Simulation summary

LaSr2Ge6 (space group P6/mmm)
functional: r²SCAN
imaginary part of the interband dielectric function at 0.5 eV: 43
imaginary part of the interband dielectric function at 0.75 eV: 49
imaginary part of the interband dielectric function at 1 eV: 46
imaginary part of the interband dielectric function at 1.25 eV: 28
imaginary part of the interband dielectric function at 1.5 eV: 18
imaginary part of the interband dielectric function at 2 eV: 21

In2Sr3Si4 (space group C2/m)
functional: r²SCAN
imaginary part of the interband dielectric function at 0.5 eV: 15
imaginary part of the interband dielectric function at 0.75 eV: 8.0
imaginary part of the interband dielectric function at 1 eV: 7.2
imaginary part of the interband dielectric function at 1.25 eV: 14
imaginary part of the interband dielectric function at 1.5 eV: 18
imaginary part of the interband dielectric function at 2 eV: 18

C16H8Br4I3S12 (space group P-1)
functional: r²SCAN+rVV10
imaginary part of the interband dielectric function at 0.5 eV: 1.0
imaginary part of the interband dielectric function at 0.75 eV: 1.2
imaginary part of the interband dielectric function at 1 eV: 1.4
imaginary part of the interband dielectric function at 1.25 eV: 1.7
imaginary part of the interband dielectric function at 1.5 eV: 0.27
imaginary part of the interband dielectric function at 2 eV: 0.25

In2PdY (space group Cmcm)
functional: r²SCAN
imaginary part of the interband dielectric function at 0.5 eV: 43
imaginary part of the interband dielectric function at 0.75 eV: 32
imaginary part of the interband dielectric function at 1 eV: 35
imaginary part of the interband dielectric function at 1.25 eV: 23
imaginary part of the interband dielectric function at 1.5 eV: 23
imaginary part of the interband dielectric function at 2 eV: 18